[PBEsol] a single Mn adatom at a B step (with a triangular microfacet) of Ir(111): energy at the step's foot relative to the terrace = -0.791 eV
[PBEsol] isolated Mo adatom at the A-type step (square microfacet) of Ag(111) (remark: the adatom is metastable, as it's lower once it enters or rearranges the surface): energy at the step's foot relative to the terrace = -0.828 eV